Calculated properties

According to r2SCAN+rVV10, P6/mmm TiB2(10-11) on R-3c Ga2O3(0001) has a minimum distance across the interface d_min of 1.49 Å and an interfacial dipole shift of 0.07 eV.
At the r2SCAN+rVV10 level, As2Te3(201) [C2/m]/InP(110) [F-43m] shows an ideal work of separation of 0.31 J m-2, a minimum distance across the interface d_min of 3.01 Å and an interfacial dipole shift of -0.48 eV.
At the r2SCAN with HSE06 band edges level, a PdCoO2/GaN(000-1) Schottky contact (remark: this method failed its lab check) shows a φBn of -0.09 eV and a φBp of 3.24 eV.
At the hybrid DFT (HSE06) level, NiSi0.5Ge0.5(10-1)//Si0.5Ge0.5(111) interface, Ti on Ni site (1.88×10¹⁴ cm⁻²) (remark: a lone dopant may differ; an idealized interface; the same calculation in r2SCAN failed its lab check) shows an energy difference ΔE (Ni site in the 2nd NiSi0.5Ge0.5 atomic plane minus main interfacial site) of 0.00 eV and a ΔE (substituting for Ni in bulk NiSi0.5Ge0.5, relative to the main interface site) of 1.23 eV.
At the r2SCAN+rVV10 level, Fm-3m Pd(110) on F-43m SiGe(110) (remark: this method failed a lab check: work of separation) shows an ideal work of separation of 4.24 J m-2.
According to r2SCAN+rVV10, Fm-3m NiSi2(111) on R3m MoS2(0001) has a minimum distance across the interface d_min of 2.75 Å and an interfacial dipole shift of -0.30 eV.
At the DFT (r2SCAN) level, CoTa in contact with a-ZrO2 (remark: a learned potential made the glass) shows a work function Φ of the detached electrode of 4.097 eV and a work of separation W_sep without relaxation of 3.167 J m-2.
According to DFT (r2SCAN), largely disordered IrLa in contact with a-HfSiO4, with 2 O/nm² at the interface (remark: a learned potential made the glass) has a work function Φ of the detached electrode of 2.571 eV and a work of separation W_sep without relaxation of 2.686 J m-2.